Calculated properties

Formula  Space group  Case  Functional  Remark  Defect formation energy [eV]
hexagonal Sc3YB8  #191  neutral B monovacancy (V_{B}) (site 2 of 2), supercell size: 24 atoms, reference: pure elements  LDA  doubtful: it includes the strain energy of another functional's geometry  2.79
tetragonal Al2CoRu  #123  neutral Ru monovacancy (V_{Ru}), supercell size: 32 atoms, reference: pure elements  r²SCAN  -  1.86
cubic CaF2  #225  neutral F monovacancy (V_{F}), F-rich environment, 24 atoms per supercell  LDA  -  7.11
monoclinic ordered Ga0.5Al0.5N  #6  neutral Ga-on-Al antisite (Ga_{Al}) (site 2 of 4), supercell size: 32 atoms, reference: pure elements  PBE+D3(BJ)  doubtful: it includes the strain energy of another functional's geometry  1.99
hexagonal VTaN2  #187  neutral vanadium monovacancy (v_{V}), supercell size: 36 atoms, reference: pure elements  MACE-MPA-0 (machine-learned potential)  -  1.55
ordered Mg0.5Cd0.5I2  -  neutral I monovacancy (V_{I}) (next to 1 Cd and 2 Mg) in a sheet, supercell size: 36 atoms, reference: pure elements  PBEsol  -  2.84
orthorhombic ReMo3Te8  #25  neutral Te monovacancy (V_{Te}) (site 4 of 4), supercell size: 24 atoms, reference: pure elements  r2SCAN+rVV10  -  2.98
GeSi2N4  I-42d  neutral Si-on-Ge antisite, 28-atom cell, from the pure elements  r²SCAN  doubtful: it includes the strain energy of another functional's geometry  -2.34